Computed values

Ni3CuAl4 [Im-3m], substitutional Zn on the Al site (Zn_Al), site fraction 1/16 | LDA | electronic DOS in a window of about ±0.4 eV centered on the Fermi energy: 0.359 states/eV per atom
Mg4YCu2 [R-3m] | SevenNet-0 (machine-learned potential) (remark: doubtful: it relaxed to a cell whose proportions differ from the given one's by over 8%; without LO-TO splitting) | top zone-centre optical mode: 265 cm⁻¹
Pd3AuBi2Sb6 [R-3], (0001) surface, 3.7 Å film | r2SCAN+SOC | vacuum work function: 4.23 eV
CuInSTe [Cc], (010) face, 8.2 Å thick layer | r2SCAN | ionisation energy: 5.06 eV
1T-HfSe2 [P-3m1], Mn substituting for Hf, 1 in 9 | LDA | M_tot per cell: 3 μB | maximum site-projected spin moment: 2.974 μB
A-type lanthana, substitutional Si on the O site (Si_O) (6-fold site), site fraction 1/18 | BLYP | M_tot per cell: 2 μB | maximum site-projected spin moment: 0.957 μB
K2IrCl2Br4 [C2/m], (001) surface, 5.8 Å film | PBEsol | total magnetic moment per atom: 0.11 μ_B/atom
NbPd [C2/m], (100) face, 13.6 Å thick layer | r2SCAN | average nearest-neighbor distance: 2.673 angstrom | film thickness measured between the outermost atomic centers: 11.27 angstrom | minimum interatomic distance: 2.670 angstrom
CaMnF5 [C2/c] | HISS (remark: not the ground state; doubtful) | theoretical width of the largest electronic gap close to EF: 4.381 eV
strontium yttrium oxide [Cmcm], substitutional Ba on the Sr site (Ba_Sr), site fraction 1/4 | PBEsol | energy of substitution: 0.43 eV
CsCaCO3F [P-62m], substitutional Ge on the C site (Ge_C) (site 2 of 2), site fraction 1/6 | r2SCAN | theoretical width of the largest electronic gap close to EF: 4.000 eV | theoretical occupied-unoccupied gap: 4.000 eV
MgCuAgI4 [I-4] | OFR2 | mean atomic volume: 33.4 Å³ per atom